Calculated properties

Task: estimate the rev-vdW-DF2 result for solid Fe(C8H12ISi)2 (C8H12ISi has SMILES C[Si](C)(C)[c-]1ccc(I)c1) (P21/c phase, molecular solid, 4 formula units in each primitive cell).
Answer: mean Fe-C bond length 2.034 Å, shortest intermolecular C-H contact 2.71 Å, shortest intermolecular I-H contact 3.05 Å and shortest intermolecular I-C contact 3.66 Å

Task: estimate the rev-vdW-DF2 result for solid Fe(C11H23ClGeN2)(CO)4 (C11H23ClGeN2 has SMILES CC(C)[N]1C(C(C)(C)C)=[N+](C(C)C)[Ge-]1[Cl]) (molecular crystal of Pbca symmetry, primitive cell containing 8 formula units).
Answer: mean Fe-C bond length 1.773 Å, mean Fe-Ge bond length 2.302 Å, shortest intermolecular Cl-H contact 2.76 Å, shortest intermolecular O-H contact 2.53 Å, shortest intermolecular C-C contact 3.45 Å and shortest intermolecular Fe-O contact 4.39 Å